crystal & case & theory & remark & quadrupole coupling C_Q of ¹¹⁵In [MHz] \\
\hline
InGaZnO4 in the amorphous state & In atom (bonded to 6 O; 3.33 Å from the defect) at interstitial H (charge +1; as a hydroxyl; nearest metals In at 2.6 Å, In at 2.6 Å, In at 2.8 Å, Ga at 3.3 Å and In at 3.3 Å) & HSE06 on r2SCAN geometries & such values missed their lab check, which had only other elements; a learned potential made the glass & -216 \\